Calculated properties

| Crystal | Space group | Case | measured | Theory | Theoretical bandgap [eV] |
|---|---|---|---|---|---|
| orthorhombic LiRhF4 | No. 65 | +2.4% uniaxial deformation along [010], cell otherwise fixed | - | HSE | 3.67 |
| orthorhombic Ca3Ag2Cu | No. 65 | - | - | HSE | 0.00 |
| tetragonal In2SnSe | No. 122 | - | - | M06-SX | 0.21 |
| Zr2SSe3 | C2/m | - | - | HSE03 | 0.91 |
| orthorhombic TaVSn | No. 74 | - | - | r²SCAN+D3(BJ) | 0.00 |
| triclinic RbSeO4 | No. 2 | using the KSeO4 cell parameters | - | GGA-PBEsol | 3.41 |
| Mo2Pd5Ir | Amm2 | +3.38% shear strain between [100] and [001] | - | HSE | 0.00 |
| rhombohedral SrIrGe2 | No. 166 | - | - | HSE | 0.00 |
| rhombohedral Ca2InIO6 | No. 146 | - | - | r²SCAN | 1.93 |
| CsCl2 | I4/mmm | -0.5% uniaxial strain along [100] | - | r²SCAN | 2.68 |
| tetragonal CaY3 | No. 123 | - | - | HISS | 0.00 |
| tetragonal Cs2PbCl4Br2 | No. 139 | using the Cs2GeCl4Br2 cell parameters | - | RS-DDH | 3.17 |
| tetragonal GaBP2 | No. 115 | pressure: 8 GPa | - | GW (G0W0 from r²SCAN) | 1.18 |
| orthorhombic MgCdZn2O4 | No. 25 | - | - | OFR2 | 0.76 |
| hexagonal zinc diphosphide | No. 194 | - | ZnP2 (β, monoclinic): band gap 1.6 eV (single crystal, exciton series limit, exciton absorption series) | HISS+SOC | 0.00 |
| rhombohedral SrLa2SnO6 | No. 148 | -1.5% axial strain in the [11-20] direction | - | WC | 3.52 |